Relaxed structures from a DFT study of the aqueous equilibrium [Pt(OH)4(H2O)2] + C2H7NO ⇌ [Pt(C2H6NO)(OH)3(H2O)] + 2 H2O; ligand, in any protonation state: ethanolamine

They can include metastable forms and fragments. Learned potentials proposed many of the starting structures.

A dissolved species (2 C, 13 H, 1 N, 6 O and 1 Pt atoms, singlet), relaxed in B3LYP-D4 in a continuum of water:
23
pbc="F F F"
Pt 0.434 0.568 -0.996
N -0.787 -1.023 -0.408
C -1.554 -0.96 0.865
C -0.683 -1.043 2.111
O 0.186 0.076 2.296
H -0.205 -1.869 -0.417
H -1.451 -1.128 -1.183
H -2.252 -1.811 0.882
H -2.149 -0.037 0.858
H -0.087 -1.973 2.09
H -1.352 -1.093 2.982
O -1.028 1.162 -2.239
O 1.589 2.064 -1.647
O -0.356 1.874 0.454
O 1.893 0.036 0.317
O 1.148 -0.663 -2.356
H -0.809 0.773 -3.101
H 2.435 1.946 -1.187
H -0.24 1.413 1.338
H 0.197 2.676 0.478
H 2.271 -0.799 -0.003
H 0.98 -0.044 1.696
H 1.821 -0.148 -2.831

A dissolved species (2 C, 11 H, 1 N, 5 O and 1 Pt atoms, singlet), relaxed in B3LYP-D4 in a continuum of water:
20
pbc="F F F"
Pt 0.363 0.655 0.303
N 0.415 -1.089 -0.819
C -0.825 -1.858 -0.499
C -1.932 -0.838 -0.299
O -1.51 0.14 0.646
H 1.254 -1.646 -0.629
H 0.439 -0.837 -1.813
H -0.638 -2.414 0.429
H -1.049 -2.569 -1.308
H -2.839 -1.322 0.098
H -2.188 -0.367 -1.266
O 0.203 2.348 1.36
O -0.111 1.652 -1.389
O 2.389 1.164 -0.025
O 0.93 -0.347 1.958
H 0.293 2.079 2.288
H -0.426 2.526 -1.11
H 2.654 1.831 0.637
H 2.46 1.618 -0.887
H 0.116 -0.726 2.326

A dissolved species (2 C, 11 H, 1 N, 5 O and 1 Pt atoms, singlet), relaxed in B3LYP-D4 in a continuum of water:
20
pbc="F F F"
Pt -0.885 -0.172 -0.258
N 0.695 1.154 -0.52
C 1.695 0.937 0.563
C 1.827 -0.552 0.811
O 0.499 -1.124 1.027
H 1.115 0.982 -1.44
H 0.369 2.126 -0.518
H 2.667 1.365 0.278
H 1.33 1.447 1.464
H 2.232 -1.077 -0.064
H 2.445 -0.768 1.692
O -1.514 0.927 1.314
O -0.188 -1.216 -1.835
O -2.112 0.79 -1.455
O -2.313 -1.531 0.074
H 0.216 -0.972 1.949
H -2.364 0.54 1.575
H -0.718 -2.028 -1.86
H -1.925 0.417 -2.334
H -3.071 -1.245 -0.461

A dissolved species (2 C, 13 H, 1 N, 6 O and 1 Pt atoms, singlet), relaxed in B3LYP-D4 in a continuum of water:
23
pbc="F F F"
Pt 0.591 0.504 -0.895
N -0.695 -1.092 -0.484
C -1.607 -1.056 0.691
C -0.892 -1.163 2.031
O -0.068 -0.04 2.351
H -0.108 -1.934 -0.439
H -1.262 -1.196 -1.333
H -2.298 -1.909 0.607
H -2.201 -0.133 0.631
H -0.286 -2.085 2.059
H -1.663 -1.243 2.812
O -0.688 1.079 -2.329
O 1.816 2.026 -1.319
O -0.355 1.792 0.484
O 1.842 -0.165 0.565
O 1.506 -0.668 -2.183
H -0.287 1.866 -2.73
H 2.458 1.679 -1.958
H -0.357 1.316 1.367
H 0.181 2.596 0.6
H 0.797 -0.139 1.853
H 2.548 0.496 0.638
H 1.027 -0.532 -3.018

A dissolved species with 12 outer waters (2 C, 35 H, 1 N, 17 O and 1 Pt atoms, singlet), relaxed in B3LYP-D4 in a continuum of water:
56
pbc="F F F"
Pt -0.228 -0.853 0.353
N -0.529 -2.585 -0.725
C -1.634 -3.341 -0.07
C -2.627 -2.32 0.452
O -1.931 -1.355 1.241
H 0.336 -3.144 -0.743
H -0.784 -2.338 -1.696
H -1.202 -3.918 0.759
H -2.092 -4.033 -0.791
H -3.383 -2.799 1.094
H -3.147 -1.828 -0.39
O 0.036 0.844 1.426
O -1.209 0.178 -1.085
O 1.604 -0.46 -0.575
O 0.784 -1.919 1.743
H -0.418 0.778 2.293
H -1.836 0.812 -0.68
H 2.163 0.076 0.064
H 1.443 0.149 -1.363
H 0.116 -2.278 2.35
O -1.637 -1.417 -3.223
H -1.618 -0.747 -2.495
H -0.939 -1.111 -3.841
O -2.879 2.293 -0.11
H -2.05 2.822 0.039
H -3.422 2.799 -0.732
O 1.471 3.614 -1.521
H 2.315 3.533 -1.003
H 1.558 4.417 -2.056
O 0.499 -0.347 -4.762
H 0.676 0.302 -4.039
H 0.21 0.189 -5.516
O 3.652 3.242 0.046
H 3.372 2.442 0.557
H 4.444 2.966 -0.441
O -0.468 3.31 0.501
H -0.244 2.394 0.823
H 0.159 3.478 -0.236
O 2.66 1.057 1.323
H 1.678 1.111 1.517
H 2.993 0.394 1.973
O -1.413 1.045 3.834
H -1.419 0.27 4.416
H -2.241 0.966 3.297
O -3.485 0.677 2.071
H -3.385 1.342 1.355
H -2.958 -0.095 1.736
O 1.988 -3.887 0.329
H 2.777 -3.488 -0.066
H 1.616 -3.181 0.919
O 2.995 -1.074 3.022
H 3.681 -1.725 2.813
H 2.172 -1.413 2.574
O 0.801 1.142 -2.49
H -0.067 0.95 -2.031
H 1.047 2.066 -2.241

A dissolved species with 12 outer waters (2 C, 37 H, 1 N, 18 O and 1 Pt atoms, singlet), relaxed in B3LYP-D4 in a continuum of water:
59
pbc="F F F"
Pt 0.525 0.123 0.648
N -0.712 -1.254 1.608
C -1.302 -0.977 2.942
C -0.304 -1.015 4.091
O 0.662 0.037 4.054
H -0.175 -2.136 1.637
H -1.497 -1.418 0.954
H -2.061 -1.754 3.131
H -1.822 -0.01 2.899
H 0.209 -1.992 4.109
H -0.869 -0.912 5.028
O -0.974 0.749 -0.55
O 1.741 1.375 -0.377
O 0.039 1.638 1.993
O 2.064 -0.402 1.855
O 0.956 -1.365 -0.594
H -1.749 0.168 -0.438
H 2.51 1.546 0.195
H 0.186 1.267 2.904
H 0.662 2.444 1.928
H 2.4 -1.263 1.561
H 1.363 -0.221 3.399
H 1.465 -0.989 -1.342
O 2.187 0.161 -2.732
H 2.181 0.7 -1.899
H 1.298 0.355 -3.102
O -1.679 3.285 -0.878
H -2.408 3.546 -0.297
H -1.465 2.332 -0.658
O -0.77 -5.127 -0.487
H -0.371 -5.796 -1.062
H -0.914 -4.338 -1.067
O 3.665 1.748 1.918
H 3.202 0.869 1.951
H 4.575 1.569 1.642
O -1.194 -1.678 -4.285
H -1.011 -0.757 -3.962
H -2.098 -1.65 -4.635
O -1.083 -2.737 -1.745
H -1.136 -2.453 -2.69
H -0.34 -2.206 -1.35
O 1.031 3.941 -0.781
H 1.273 2.978 -0.734
H 0.051 3.915 -0.791
O 1.12 -3.626 0.981
H 0.499 -4.238 0.53
H 1.242 -2.897 0.333
O 1.652 3.673 1.896
H 2.491 3.161 1.871
H 1.491 3.948 0.96
O -0.512 0.705 -3.212
H -0.869 1.577 -3.496
H -0.67 0.683 -2.229
O -2.906 -1.349 -0.341
H -3.701 -1.829 -0.066
H -2.381 -1.966 -0.915
O -1.576 3.257 -3.624
H -2.459 3.252 -4.023
H -1.732 3.35 -2.653
